DFT results

| Formula | Symmetry | System | Theory | Remark | Result |
|---|---|---|---|---|---|
| Au2 In1 Lu1 | Fm-3m | - | WC | - | density of states within about 0.4 eV of the Fermi level 0.373 states/eV per atom |
| ZrMoS4 | R3m | - | PBE+D3(BJ) | doubtful | density of states within about 0.4 eV of the Fermi level 0.203 states/eV per atom |
| Ag1 Sc1 Sn1 | P-62m | Pb substituting for Ag, 11.1% Pb-doped | r2SCAN | - | density of states within about 0.4 eV of the Fermi level 0.415 states/eV per atom |
| ordered Sn0.125Ge0.875 | P-43m | - | LDA | - | density of states within about 0.4 eV of the Fermi level 0.044 states/eV per atom; shear modulus (Hill average) 47.67 GPa; Young's modulus (Hill average) 115.5 GPa; energy of mixing from Sn and Ge in the Fd-3m structure 34.08 meV/atom; Poisson's ratio (Hill average) 0.212; Vickers hardness (empirical estimate) 7.199 GPa |
| Al4 Au1 Cu1 | Cmme | Cd substituting for Al (next to 11 Al and 4 Cu), 12.5% Cd-doped | r2SCAN | - | density of states within about 0.4 eV of the Fermi level 0.365 states/eV per atom |
| Cd1 Ni1 Te4 Ti1 | - | sheet | PBE | - | density of states within about 0.4 eV of the Fermi level 0.830 states/eV per atom; spin polarisation near the Fermi level -0.59 % |
| Ti2SiGe | C2/m | - | PBEsol | - | density of states within about 0.4 eV of the Fermi level 0.636 states/eV per atom |
| HfNbC2 | P4/mmm | neutral B interstitial, 32-atom cell | r2SCAN | - | density of states within about 0.4 eV of the Fermi level 0.270 states/eV per atom |
| Ag6InSn | Pmm2 | - | r2SCAN+rVV10 | - | density of states within about 0.4 eV of the Fermi level 0.276 states/eV per atom |
| Hf1 Si8 Ta1 Ti2 | Pm | vanadium substituting for Ti (site 2 of 2), 1/4 substitution | PBEsol | - | density of states within about 0.4 eV of the Fermi level 0.413 states/eV per atom |
| Ba1 O4 Rh1 Sr1 | I4mm | - | LDA | - | density of states within about 0.4 eV of the Fermi level 0.542 states/eV per atom; spin polarisation near the Fermi level -6.22 %; largest spin moment on one atom 0.155 μB |
| tantalum monoboride (TaB) | Fm-3m | - | r2SCAN | - | density of states within about 0.4 eV of the Fermi level 0.176 states/eV per atom |
| H4 Li4 Rh1 | I4/m | neutral interstitial Li, supercell of 36 atoms | r2SCAN | - | density of states within about 0.4 eV of the Fermi level 0.137 states/eV per atom |
| Co5Pd | Cm | neutral Pd-on-Co antisite (site 2 of 5), 36-atom cell | r2SCAN | - | density of states within about 0.4 eV of the Fermi level 0.795 states/eV per atom; spin polarisation near the Fermi level -67.42 %; net spin moment of the cell 54 μB; largest spin moment on one atom 1.980 μB |
| TaNb2CN2 | Immm | - | PBEsol | - | density of states within about 0.4 eV of the Fermi level 0.414 states/eV per atom |
| Mo4 Ta1 Ti1 | Amm2 | - | PBE | - | density of states within about 0.4 eV of the Fermi level 0.718 states/eV per atom |
| B1 lanthanum monotelluride | - | Cl substituting for Te, 1/16 substitution | r2SCAN | - | density of states within about 0.4 eV of the Fermi level 0.687 states/eV per atom |
| C1 Ge1 Si2 | P3m1 | - | LDA | - | density of states within about 0.4 eV of the Fermi level 0.215 states/eV per atom |
| Nb1 Se4 W1 | P-6m2 | - | optB88-vdW | - | density of states within about 0.4 eV of the Fermi level 0.417 states/eV per atom |
| Al4 Sr1 | I4/mmm | Na substituting for Sr, 1/5 substitution | PBE | - | density of states within about 0.4 eV of the Fermi level 0.280 states/eV per atom |
| ordered ZrS1.5Te0.5 | P3m1 | - | r2SCAN | doubtful | density of states within about 0.4 eV of the Fermi level 0.176 states/eV per atom |
| RhRu3 | P-6m2 | - | PBEsol | - | density of states within about 0.4 eV of the Fermi level 0.897 states/eV per atom |
| C1 Si1 Sn2 | P-4m2 | - | LAK | - | density of states within about 0.4 eV of the Fermi level 0.059 states/eV per atom |
| Fe1 Li1 S1 Te1 | P3m1 | - | r2SCAN | - | density of states within about 0.4 eV of the Fermi level 0.620 states/eV per atom |